Calculated properties

r2SCAN gives ZnAl2Se4 (space group P-42m) (-0.75% uniaxial strain along [110]) a lowest optical-branch frequency at the BZ center (negative for an imaginary mode) of 87.00 cm-1, a direction-averaged optical dielectric constant of 5.699 and a direction-averaged n(0) of 2.387.
LDA gives CdScAsS (space group R3m) a calculated band gap of 1.21 eV.